DFT results

When aqueous Si–N bond cleavage in Si(OH)3-N(SiH3)2 (Si3N4 cluster model) by H2O with the assistance of H2SO4 (3 further explicit waters, etchant at 1 mol/L, its parts already together, associative path) is calculated with ωB97M-V/SMD//B3LYP-D4 (remark: this method missed its lab check; the change with temperature is unreliable; ωB97M-V's Si-N barriers are far below those from measured etch rates), the Δ‡G at 80 °C (greatest increase from the reactants or any preceding local minimum) is 60.6 kJ/mol, the log10 of the reaction rate per bond in 1/s from the Eyring equation at 80 °C with the preassociated etchant complex at 1 M is 3.9, the Δ‡G at 160 °C (greatest increase from the reactants or any preceding local minimum) is 78.9 kJ/mol and the log10 of the reaction rate per bond in 1/s from the Eyring equation at 160 °C with the preassociated etchant complex at 1 M is 3.4. When H3PO4-mediated Si–O bond scission in the SiO2 model cluster Si(OH)3-OSi(OH)3 in water (3 further explicit waters, etchant at 1 mol/L, associative path) is calculated with ωB97M-V/SMD//B3LYP-D4 (remark: this method missed its lab check; the change with temperature is unreliable), the Δ‡G at 80 °C (greatest increase from the reactants or any preceding local minimum) is 87.2 kJ/mol, the common logarithm of the transition-state theory (TST) rate per bond per second in 1 molar etchant at 80 °C is 0.0, the Δ‡G at 160 °C (greatest increase from the reactants or any preceding local minimum) is 105.3 kJ/mol and the common logarithm of the transition-state theory (TST) rate per bond per second in 1 molar etchant at 160 °C is 0.3. When the aqueous cleavage of the Si-H bond of Si(SiH3)3-H (a cluster model of silicon) by water (helped by H3PO4) (3 further explicit waters, etchant at 1 mol/L, direct path with no adduct) is calculated with ωB97M-V/SMD//B3LYP-D4 (remark: this method missed its lab check; the change with temperature is unreliable), the Δ‡G at 80 °C (greatest increase from the reactants or any preceding local minimum) is 159.7 kJ/mol, the common logarithm of the transition-state theory (TST) rate per bond per second in 1 molar etchant at 80 °C is -10.8, the Δ‡G at 160 °C (greatest increase from the reactants or any preceding local minimum) is 176.2 kJ/mol and the common logarithm of the transition-state theory (TST) rate per bond per second in 1 molar etchant at 160 °C is -8.3. We ran ωB97M-V/SMD//B3LYP-D4 on the aqueous cleavage of the Si-O bond of Si(CH3)-O at a corner of the cage Si4O6, whose other corners bear H (a cluster model of a low-k organosilicate) by water (helped by H3PO4) (3 further explicit waters, etchant at 1 mol/L, direct path with no adduct) (remark: this method missed its lab check; the change with temperature is unreliable) and found that its Δ‡G at 80 °C (greatest increase from the reactants or any preceding local minimum) is 87.9 kJ/mol, its common logarithm of the transition-state theory (TST) rate per bond per second in 1 molar etchant at 80 °C is -0.1, its Δ‡G at 160 °C (greatest increase from the reactants or any preceding local minimum) is 104.6 kJ/mol and its common logarithm of the transition-state theory (TST) rate per bond per second in 1 molar etchant at 160 °C is 0.3. When H3O⁺-promoted acid hydrolysis of the Si-Br bond of the halogen-etched Si model cluster SiH2(SiH3)-Br in water (3 further explicit waters, etchant at 1 mol/L, associative path) is calculated with ωB97M-V/SMD//B3LYP-D4 (remark: this method missed its lab check; the change with temperature is unreliable; rough, as its top isn't a saddle; probably too high, as the hydronium must stay beside the bond), the Δ‡G at 80 °C (greatest increase from the reactants or any preceding local minimum) is 65.4 kJ/mol, the common logarithm of the transition-state theory (TST) rate per bond per second in 1 molar etchant at 80 °C is 3.2, the Δ‡G at 160 °C (greatest increase from the reactants or any preceding local minimum) is 81.7 kJ/mol and the common logarithm of the transition-state theory (TST) rate per bond per second in 1 molar etchant at 160 °C is 3.1. We ran ωB97M-V/SMD//B3LYP-D4 on the aqueous cleavage of the Si-Ge bond of SiH2(GeH3)-GeH3 (a cluster model of SiGe) by HF2⁻ (3 further explicit waters, etchant at 1 mol/L, associative path) (remark: this method missed its lab check; the change with temperature is unreliable; rough, as its top isn't a saddle; ωB97M-V's barriers for Ge and SiGe are far above those from measured etch rates) and found that its Δ‡G at 80 °C (greatest increase from the reactants or any preceding local minimum) is 84.4 kJ/mol and its common logarithm of the transition-state theory (TST) rate per bond per second in 1 molar etchant at 80 °C is 0.4. We ran ωB97M-V/SMD//B3LYP-D4 on H3O⁺-promoted acid hydrolysis of the Si-F bond of the halogen-etched Si model cluster Si(SiH3)3-F in water (no further explicit waters, etchant at 1 mol/L, direct path with no adduct) (remark: this method missed its lab check; the change with temperature is unreliable; with so few waters the separated reactants lie too high, so the etchant seems too reactive) and found that its Δ‡G at 80 °C (greatest increase from the reactants or any preceding local minimum) is 188.7 kJ/mol, its common logarithm of the transition-state theory (TST) rate per bond per second in 1 molar etchant at 80 °C is -15.0, its Δ‡G at 160 °C (greatest increase from the reactants or any preceding local minimum) is 197.9 kJ/mol and its common logarithm of the transition-state theory (TST) rate per bond per second in 1 molar etchant at 160 °C is -10.9. We ran ωB97M-V/SMD//B3LYP-D4 on the cleavage of the Si–F bond in the Si(SiH3)3–F cluster model of halogen-etched silicon by OH⁻ in aqueous solution (1 further explicit water, etchant at 1 mol/L, associative path) (remark: this method missed its lab check; the change with temperature is unreliable; rough, as its top isn't a saddle; with so few waters the separated reactants lie too high, so the etchant seems too reactive) and found that its Δ‡G at 80 °C (greatest increase from the reactants or any preceding local minimum) is 36.5 kJ/mol and its common logarithm of the transition-state theory (TST) rate per bond per second in 1 molar etchant at 80 °C is 7.5.